- N at the coincidence interface between Cu(111) and N-terminated TiN(111), 1 solute per 0.66 nm², 4:3 surface unit cell match, twist angle 30°, TiN strain -2.4% and -2.4%: DFT (PBEsol) (remark: the same calculation in r2SCAN missed its lab check; an idealized interface, with no sites tried inside the TiN) Δ(2γ_int) per solute atom in the Rice-Wang model, solute on the TiN fracture surface (negative = embrittling) -1.79 eV
- polar orthorhombic (Pca21) HfO2 with Ce on 18.8% of the cation sites, stress-free, one quasi-random Hf26Ce6O64 cell, lowest unconstrained path found for polarization reversal in 32 formula units: r²SCAN+rVV10 (remark: the saddle is unconfirmed) volume per cation site at the transition state 34.51 Å^3, calculated E_gap (at the transition state) 2.20 eV
- vacuum-separated ZrO2 (011) slab containing 8 cation planes and constructed from the non-centrosymmetric orthorhombic structure (space group Pca2_1), polar axis c, with 1 × (O added as a peroxide) on each face per 38 Å² cell, faces named by its polarization as cut: r²SCAN+rVV10 (remark: not checked against measurements; the film left that phase as it relaxed, and what it became depends on the search) average Bader charge per cation in cation layer 7 from the P+ surface 2.66 e, average Bader charge per cation in cation layer 8 from the P+ surface 2.62 e
- Ge [Fd-3m], As on Ge's site at the 90° Shockley partial, Burgers vector 1/6⟨112⟩, line along ⟨110⟩, glide plane (111), core structure: glide set, with the double-period reconstruction, one defect per 16.1 Å of line: DFT (r2SCAN) shortest interatomic distance from As in the bulk crystal (charge state +1) 2.5 angstrom, Löwdin atomic charge on As in the bulk (q = +1) 0.08 e
- HfCp2Me2 adsorbed on β-Si3N4(0001) with 6.0 F and 6.0 NH per nm², coverage 0.67 per nm², intact: HSE06-D3//r²SCAN+rVV10 (remark: not checked against measurements; at best metastable, as a reacted form is lower in r2SCAN+rVV10) adsorption energy E_ads (negative = exothermic) -0.67 eV
- YSn2 [Cmcm], r2SCAN structure, axes c < a < b: r²SCAN+SOC + Boltzmann transport with a constant mean free path (remark: the same calculation in r2SCAN missed its lab check; the mean Hall coefficient's sign depends on the scattering that is assumed) ordinary low-field Hall coefficient R_H for B ∥ a at 295 K (negative for electrons) 0.439 ×10⁻¹⁰ m³/C, ordinary low-field Hall coefficient R_H for B ∥ b at 295 K (negative for electrons) 0.543 ×10⁻¹⁰ m³/C, ordinary Hall resistivity per unit field ρ_H/B at 295 K for weak B along c (negative for electron-like conduction) 0.702 ×10⁻¹⁰ m³/C, low-field ordinary Hall constant at 295 K, averaged over field directions (positive if hole-like) 0.561 ×10⁻¹⁰ m³/C
- lutetium nickel silicide Lu2Ni3Si5 [Ibam, no. 72], after r2SCAN structural relaxation, unit cell with c < a < b: PBEsol + Boltzmann transport with a constant mean free path (remark: the same calculation in r2SCAN missed its lab check) effective carrier density derived from the magnitude of the averaged Hall coefficient at 295 K 0.815 ×10²² cm⁻³, Hall-effect mobility at 295 K per nm of carrier mean free path 3.25 cm²/Vs
- gas-phase reaction SiMe3I → SiMe2I + Me: ωB97M(2)//PBE0-D3(BJ) bond dissociation enthalpy, ΔH_298 387.8 kJ mol⁻¹
- gaseous In(MeCp), name: (methylcyclopentadienyl)indium: binary-encounter-Bethe (BEB) theory on Hartree-Fock orbitals with an ωB97M-V threshold (remark: not checked against measurements) total ionization cross section at an incident electron energy of 70 eV 18.1 Å², total ionization cross section at an incident electron energy of 100 eV 17.5 Å², total ionization cross section at an incident electron energy of 200 eV 13.8 Å², total ionization cross section at an incident electron energy of 500 eV 8.21 Å², total ionization cross section at an incident electron energy of 1000 eV 5.01 Å²
- Li-Mg-In compound Li2MgIn [Fm-3m, no. 225], after r2SCAN structural relaxation: DFT (r2SCAN) ballistic conductance per unit area across the (001) plane 0.618 ×10¹⁵ S/m², ballistic conductance per unit area across the (110) plane 0.641 ×10¹⁵ S/m², ballistic conductance per unit area across the (111) plane 0.664 ×10¹⁵ S/m²
- Na atom inserted into amorphous ZrSiO4, E_F at midgap: PBEsol on r²SCAN geometries (remark: not checked against measurements; a learned potential made the glass) thermodynamically stable charge state 1 e
- La,Y-codoped polar orthorhombic (Pca2_1) Hf0.5Zr0.5O2 with La on 3.12% and Y on 3.12% of the cation sites and compensating vacancies on 1.56% of the O sites, 0 GPa, Hf15Zr15LaYO63 quasirandom supercell, single configuration, single domain, 1-axis on the long axis, 3-axis on the polarization vector as defined from cubic fluorite: hybrid DFT (HSE06) (remark: not checked against measurements) elastic stiffness coefficient c11 (Voigt notation) 348 GPa, elastic stiffness coefficient c22 (Voigt notation) 383 GPa, elastic stiffness coefficient c33 (Voigt notation) 384 GPa, elastic stiffness coefficient c23 (Voigt notation) 123 GPa, elastic stiffness coefficient c13 (Voigt notation) 102 GPa, elastic stiffness coefficient c12 (Voigt notation) 133 GPa
- an isolated pair of neutral H and Xe atoms, lowest electronic state found, classical scattering by the repulsive part of the potential, by centre-of-mass energy: scalar-relativistic MP2 (remark: not checked against measurements) diffusion cross-section Q⁽¹⁾ at E = 100 eV 1.33 Å², diffusion cross-section Q⁽¹⁾ at E = 300 eV 0.596 Å², diffusion cross-section Q⁽¹⁾ at E = 1000 eV 0.216 Å², diffusion cross-section Q⁽¹⁾ at E = 3000 eV 0.0698 Å²
- reaction Rh(CH2CHCH2)(CO)2(g) + 1/4 N2H4(g) → Rh(s) + CH3CHCH2(g) + 2 CO(g) + 1/4 N2(g): optB88-vdW//rev-vdW-DF2 (remark: this method missed its lab check, putting depositions too far uphill) reaction energy (electronic) 0.54 eV, free energy change of the reaction at 200 °C, 1 bar of each gas -0.95 eV, free energy change of the reaction at 300 °C, 1 bar of each gas -1.23 eV, free energy change of the reaction at 400 °C, 1 bar of each gas -1.50 eV
- P_Si substitutional defect at the coincidence-site interface of tetragonal-phase MoSi2(110) and Ti-terminated TiN(111), 1 solute per 0.71 nm², 4:9 surface unit cell match, twist angle 0.1°, TiN strain 0.9% and 0.6%: DFT (r2SCAN) (remark: this method missed its lab check; an idealized interface, with no sites tried inside the TiN; the conductor would break within itself first) Δ(2γ_int) per solute atom in the Rice-Wang model, solute on the TiN fracture surface (negative = embrittling) -0.75 eV, areal change in work of separation caused by the solute (negative if embrittling), solute on the TiN fracture surface -0.17 J/m^2
- HF2⁻-induced splitting of YCl2(H2O)-OY(OH)2(H2O) (Y2O3 model cluster) at its Y–O bond under aqueous conditions, with 3 extra explicit water molecules and 1 M etchant, route where the new group first attaches to the metal: ωB97M-V/C-PCM//B3LYP-D4 (remark: this method missed its lab check; includes the metal's uptake of water; the metal may hold too few waters; forms with a further bridge, which can be much lower, were left out) Gibbs free energy of the reactant complex relative to the separated reactants at 25 °C -159.9 kJ mol⁻¹, ΔG_TS1 relative to the sum of the isolated reactants (Y–F bond making, T = 25 °C) -148.4 kJ mol⁻¹, Gibbs energy change at 25 °C from the separated reactants to the first intermediate (bond uncleaved, metal bearing a new group other than water) -224.6 kJ mol⁻¹, ΔG of TS2 vs. separated reactants (Y–F formation, 25 °C) -165.5 kJ mol⁻¹, Gibbs free energy of the second intermediate (bond intact, new non-water ligand on the metal) relative to the separated reactants at 25 °C -251.9 kJ mol⁻¹, G_rel of the 3rd TS (2 H transfers, T = 25 °C, separated reactants as reference) -200.9 kJ mol⁻¹
- splitting of CH2CHCH* into C2H2* and CH2* on the CoSi2(111) surface with silicon as the outermost layer: harmonic transition-state theory on r²SCAN+rVV10//rev-vdW-DF2 (remark: the same calculation in rev-vdW-DF2 missed its lab check on barriers) log10 k_fwd (s⁻¹) at 200 °C 3.9, log10 k_fwd (s⁻¹) at 300 °C 5.5, log10 k_fwd (s⁻¹) at 400 °C 6.6, common logarithm of the rate constant of the back reaction in s⁻¹ per site, at 300 °C and unit coverages 4.4
- Rh(CH2CHCH2)3 + SiH2Cl2 → Rh(CH2CHCH2)2Cl + SiH2ClCH2CHCH2 (gas-phase ligand exchange): transition-state theory with Eckart tunneling on ωB97M-V//ωB97X-D3(BJ) (remark: not checked against measurements; part of the path wasn't followed, so the barrier may be higher) log₁₀ of the rate coefficient in cm³ molecule⁻¹ s⁻¹ at 100 °C in the high-pressure limit -25.4, log₁₀ of the rate coefficient in cm³ molecule⁻¹ s⁻¹ at 200 °C in the high-pressure limit -23.3, log₁₀ of the rate coefficient in cm³ molecule⁻¹ s⁻¹ at 300 °C in the high-pressure limit -22.0, log₁₀ of the rate coefficient in cm³ molecule⁻¹ s⁻¹ at 400 °C in the high-pressure limit -21.0
- regular Al-O bond near the interface of Al2O3 on As-terminated In0.5Ga0.5As(001), 1.0 Å into the amorphous Al2O3 from interface 1, the upper As-terminated (001) face of In0.5Ga0.5As against Al2O3, total charge 0, reaction: Al-O + H2 → Al-H + H-O: hybrid DFT (HSE06) (remark: one path at one site in one model; the bonds that change differ from those named; not checked against measurements) activation energy of the forward reaction 2.08 eV, activation energy of the reverse reaction 0.23 eV, ΔE_rxn 1.85 eV
- Si0.5Ge0.5(001)-(2×1) at the Si in-plane lattice parameter (ε = −2.0%), otherwise clean, reaction SiH3* → SiH2* + H* (decomposition of an adsorbed fragment; the group's H moves to a surface Si atom that is three or more bonds from its site, and its Si atom bonds to a surface Ge atom that is two bonds from its site) at the two atoms of one dimer (Si-SiH3 and Si-H), A = 2.36 nm² per surface cell: rev-vdW-DF2//r²SCAN+rVV10 (remark: not checked against measurements; one random arrangement of the alloy; the reference surface relaxed to a lower form) reaction energy for forming the product at the most favorable site found -0.22 eV
- the gas-phase ligand exchange Al(CH3CH(CH3)O)(CH3)2 + AlH3 → AlH(CH3CH(CH3)O)(CH3) + AlH2(CH3): PW6B95-D3(BJ)//ωB97X-D3(BJ) (remark: not checked against measurements) H(products) − H(reactants) at 298 K -0.5 kJ mol⁻¹
- B1 MgO, Au_Mg: hybrid DFT (HSE06) zero-phonon line for hole capture in charge state -1 3.42 eV, lattice reorganization energy λ (h⁺ capture, initial q = -1) 1.24 eV, mean phonon energy E_ph for capture of a hole by the -1 charge state 71 meV, lower-bound estimate of the Huang–Rhys parameter S for hole trapping in charge state -1 17.5, classical barrier for nonradiative hole capture in charge state -1 0.96 eV, emission peak energy for radiative hole capture in charge state -1 2.18 eV
- bare Co(0001), C atom (in CH3In; bonded to 3 H and In) of reacted InMe3 (split into CH3In (on Co) and 2 × CH3 (on Co)), coverage 1.19 per nm²: r²SCAN on r²SCAN+rVV10 geometries (remark: other products may be lower; the hole is probably overscreened in this small cell; a charge-transfer final state, so the main line may lie higher) Bader charge on C in the core-hole state, including the charge of the hole -1.19 e, Bader electron gain ΔN of the adsorbate in response to core ionization (overestimates the transferred charge) 0.93
- w-Al0.75Sc0.25N with Zn at 6.25% of the metal sites and charge-balancing vacancies at 2.08% of the N sites, stress-free, Al33Sc12Zn3N47 SQS supercell, one configuration, monodomain: DFT (PBEsol) (remark: not checked against measurements) elastic stiffness coefficient c11 (Voigt notation) 286 GPa, elastic stiffness coefficient c12 (Voigt notation) 136 GPa, elastic stiffness coefficient c13 (Voigt notation) 118 GPa, elastic stiffness coefficient c33 (Voigt notation) 216 GPa, elastic stiffness coefficient c44 (Voigt notation) 85 GPa